Calculated properties

At the r2SCAN level, CoSi2 (fluorite, C1), Σ11 (113)[1-10] symmetric tilt GB, Ni on Si site (one solute atom per 0.94 nm²) (remark: not checked against measurements) shows a ΔE_seg for the lowest-energy segregation site, bulk CoSi2 substitutional reference (negative = attractive) of -1.45 eV.